Compound; Case; Theory; Remark; Result
InGaZnO4 in a low-density amorphous state at 5.53 g/cm³; "Zn atom (bonded to 4 O; 2.54 Å from the defect) at interstitial H (charge +1; as a hydroxyl; nearest metals Zn at 2.5 Å, Ga at 2.5 Å, Zn at 2.5 Å, Ga at 2.7 Å and Zn at 3.0 Å)"; HSE06 on r²SCAN geometries; "such values missed their lab check; a learned potential made the glass"; ⁶⁷Zn NQCC (C_Q) 24.5 MHz
amorphous In-Zn oxide (In:Zn = 1:3); "Zn atom (bonded to 4 O; to 5 O without the defect; 3.37 Å from the defect) at interstitial H (charge +1; as a hydroxyl; nearest metals Zn at 2.2 Å, Zn at 2.3 Å, In at 2.7 Å, In at 2.8 Å and Zn at 2.9 Å)"; r2SCAN; "such values missed their lab check; a learned potential made the glass"; "⁶⁷Zn NQCC (C_Q) -28.0 MHz; η (EFG) 0.69"
amorphous In-Ga-Zn-O (In:Ga:Zn = 4:2:3); "Zn atom (bonded to 4 O; 2.33 Å from the defect) at an O vacancy holding one H (charge -1; as H on metal; the missing O was bonded to 1 In, 1 Ga and 2 Zn; nearest metals In at 1.4 Å, In at 2.1 Å, In at 2.1 Å, Zn at 3.0 Å and Ga at 3.4 Å)"; LAK on r²SCAN geometries; "such values missed their lab check; a learned potential made the glass; metals trap two of the electrons, and in HSE06 such forms are almost never as stable as charge +1"; ⁶⁷Zn NQCC (C_Q) 32.5 MHz
amorphous In-Ga-Zn-O (In:Ga:Zn = 1:2:1); "Zn atom (bonded to 5 O; 3.00 Å from the defect) at interstitial H (charge -1; as H on metal; nearest metals Zn at 1.7 Å, In at 2.0 Å, In at 2.6 Å, Zn at 3.0 Å and Ga at 3.1 Å)"; r2SCAN; "such values missed their lab check; a learned potential made the glass; usually not the lowest form at this charge"; "⁶⁷Zn NQCC (C_Q) -17.9 MHz; η (EFG) 0.82"
amorphous In-Ga-Zn-O (In:Ga:Zn = 2:1:2); "Zn atom (neighbours O at 1.97, 1.97, 1.98 and 2.16 Å; nearest metal Ga at 2.69 Å; 2.2 Å from the defect) at an O vacancy (charge +2; the missing O was bonded to 1 Ga and 3 Zn; nearest metals Ga at 1.8 Å, Zn at 2.0 Å, Zn at 2.2 Å, Zn at 2.7 Å and In at 3.6 Å)"; LAK on r²SCAN geometries; "such values missed their lab check; a learned potential made the glass"; "⁶⁷Zn NQCC (C_Q) 26.6 MHz; η (EFG) 0.39"
amorphous In-Ga-Zn-O (In:Ga:Zn = 5:1:6); "Zn atom (bonded to 5 O; 3.03 Å from the defect) at an O vacancy holding one H (charge -1; as H on metal; the missing O was bonded to 2 In and 2 Zn; nearest metals Zn at 1.8 Å, In at 2.0 Å, Zn at 2.3 Å, In at 2.7 Å and In at 3.7 Å)"; LAK on r²SCAN geometries; "such values missed their lab check; a learned potential made the glass; it may ionize in a larger cell; metals trap two of the electrons, and in HSE06 such forms are almost never as stable as charge +1"; ⁶⁷Zn NQCC (C_Q) 18.6 MHz
In-Zn-O in the amorphous phase (In:Zn at. ratio 1:5); "Zn atom (bonded to 4 O; 3.83 Å from the defect) at an O vacancy (charge +2; the missing O was bonded to 4 Zn; nearest metals Zn at 1.9 Å, Zn at 2.0 Å, Zn at 2.1 Å, Zn at 2.5 Å and Zn at 2.9 Å)"; LAK on r²SCAN geometries; "such values missed their lab check; a learned potential made the glass"; ⁶⁷Zn NQCC (C_Q) -17.7 MHz
amorphous In-Ga-Zn oxide (In:Ga:Zn = 1:3:6); Zn atom (bonded to 4 O at 1.87 to 2.11 Å), defect-free, quenched sample 4; LAK on r²SCAN geometries; "such values missed their lab check; a learned potential made the glass"; ⁶⁷Zn NQCC (C_Q) -30.0 MHz
In-Zn-O in the amorphous phase (In:Zn at. ratio 1:2); "Zn atom (neighbours O at 1.95, 2.00 and 2.06 Å; H at 1.60 Å; nearest metal Zn at 2.71 Å; 1.6 Å from the defect) at an O vacancy holding one H (charge -1; as H on metal; the missing O was bonded to 1 In and 3 Zn; nearest metals In at 1.9 Å, Zn at 1.9 Å, Zn at 2.3 Å, Zn at 2.4 Å and Zn at 3.6 Å)"; HSE06 on r²SCAN geometries; "such values missed their lab check; a learned potential made the glass; it may ionize in a larger cell; metals trap two of the electrons, and in HSE06 such forms are almost never as stable as charge +1"; "⁶⁷Zn NQCC (C_Q) 22.8 MHz; η (EFG) 0.65"
amorphous In-Ga-Zn-O (In:Ga:Zn = 1:1:2); "Zn atom (bonded to 4 O; 2.99 Å from the defect) at interstitial H (charge -1; as H on metal; nearest metals Zn at 1.7 Å, Zn at 1.7 Å, Ga at 2.5 Å, Zn at 3.0 Å and Ga at 3.2 Å)"; LAK on r²SCAN geometries; "such values missed their lab check; a learned potential made the glass; usually not the lowest form at this charge"; ⁶⁷Zn NQCC (C_Q) 24.5 MHz
amorphous In-Ga-Zn-O (In:Ga:Zn = 1:3:2); Zn atom (bonded to 4 O at 1.90 to 2.04 Å), defect-free quenched configuration #7; r²SCAN with semicore states; "such values missed their lab check; a learned potential made the glass"; ⁶⁷Zn NQCC (C_Q) 23.9 MHz
amorphous In-Ga-Zn oxide (In:Ga:Zn = 1:1:4); "Zn atom (bonded to 4 O; 2.40 Å from the defect) at interstitial H (charge +1; as a hydroxyl; nearest metals Zn at 2.3 Å, Zn at 2.4 Å, Zn at 2.4 Å, In at 2.5 Å and Zn at 2.6 Å)"; HSE06 on r²SCAN geometries; "such values missed their lab check; a learned potential made the glass; includes a lasting rearrangement of the glass"; ⁶⁷Zn NQCC (C_Q) 21.4 MHz
amorphous In-Ga-Zn-O (In:Ga:Zn = 2:1:3); Zn atom (bonded to 5 O at 1.94 to 2.43 Å), defect-free quenched configuration #1; HSE06 on r²SCAN geometries; "such values missed their lab check; a learned potential made the glass"; ⁶⁷Zn NQCC (C_Q) -19.9 MHz